Calculated properties

With DFT (r2SCAN), we obtain for CaMg2Zn6 (Immm) an imaginary dielectric function ε2 (interband only) at 3 eV of 8.9 and an imaginary dielectric function ε2 (interband only) at 5 eV of 3.1.
With DFT (r2SCAN), we obtain for MgAg3Au4 (I4/mmm) an imaginary dielectric function ε2 (interband only) at 0.5 eV of 67, an imaginary dielectric function ε2 (interband only) at 0.75 eV of 23, an imaginary dielectric function ε2 (interband only) at 1 eV of 12, an imaginary dielectric function ε2 (interband only) at 1.25 eV of 8.1, an imaginary dielectric function ε2 (interband only) at 1.5 eV of 7.2 and an imaginary dielectric function ε2 (interband only) at 2 eV of 5.0.
Calculations on CaY5Bi6 (C2/m) with r2SCAN+rVV10 yield an imaginary dielectric function ε2 (interband only) at 3 eV of 11 and an imaginary dielectric function ε2 (interband only) at 5 eV of 8.6.